Simulation summary

[PBEsol] AlAsO₆Sr₂ (Fm3̄m) (remark: without LO-TO splitting): top optical phonon = 786 cm⁻¹
[PBEsol] Rb4HICl2 (Cmmm): shear modulus (Hill average) = 7.10 GPa, Young's modulus (Hill average) = 18.00 GPa, highest zone-centre vibration of the computed cell = 496.6 cm⁻¹, Poisson's ratio (Hill average) = 0.269, longitudinal speed of sound in a polycrystal = 2.677 km/s, transverse speed of sound in a polycrystal = 1.506 km/s
[r²SCAN] YGa4AlAs6 (P3m1) (remark: without LO-TO splitting): top optical phonon = 362 cm⁻¹
[HSE06] As₂CaGe (I4̄2d): calculated smallest direct gap = 1.487 eV, hole mass (harmonic mean over directions) = 0.261 m_e
[SevenNet-l3i5 (machine-learned potential)] Ni₆SbSn (P6̄m2): energy of formation = -0.19 eV per atom
[HSE06] BiO₆Pb₂Y (C2/m), using the YPb₂SbO₆ cell parameters: calculated smallest direct gap = 2.979 eV
[r²SCAN] Ni₂SiY₂ (Immm): volume = 17.8 Å³ per atom
[HSE06+D3] hafnium tungstate (P3̄m1), (0001) biaxial strain, ε = +1.6%: lowest optical phonon at the zone centre (negative if imaginary) = 60.66 cm⁻¹
[PBEsol+DMFT] CMoN₂Ta₂ (Ama2): largest lasting moment of a d shell in the paramagnet = 0.000 μB, largest instantaneous moment of a d shell = 1.685 μB, mass enhancement of the quasiparticles = 1.058
[optB86b-vdW] Al₄PSb₃ (R3m): calculated smallest direct gap = 0.337 eV
[HSE06+D3(BJ)] Ga₃InSb₄Se₄ (Cm): hole mass (harmonic mean over directions) = 0.555 m_e, shear modulus (Hill average) = 15.66 GPa, Young's modulus (Hill average) = 39.57 GPa, highest zone-centre vibration of the computed cell = 268.1 cm⁻¹, energy of mixing from InSbSe and GaSbSe in the Pm structure = 6.476 meV/atom, Poisson's ratio (Hill average) = 0.263
[vdW-DF-C09] Cl₆Cs₂S (Fm3̄m): mean electron mass = 0.53 electron masses
[HSE06] Mg₂SSe₃Zn₂ (P3m1): calculated band gap = 2.70 eV
[PBEsol] CaSnTe2 (P1): volume = 31.3 Å³ per atom
[r²SCAN] CuIr₃Y₂ (R3̄m): density of states within about 0.2 eV of the Fermi level = 0.705 states/eV per atom, Drude plasma energy (mean over directions) = 4.039 eV, Drude plasma energy (in the basal plane) = 4.054 eV, Drude plasma energy (along c) = 4.009 eV, resistivity times mean free path, ρλ (mean over directions) = 12.06 10⁻¹⁶ Ω m², resistivity times mean free path, ρλ (in the basal plane) = 11.85 10⁻¹⁶ Ω m²
[r²SCAN] Al₃As₂Bi₂Ga (P3m1): lowest optical phonon at the zone centre (negative if imaginary) = 32.39 cm⁻¹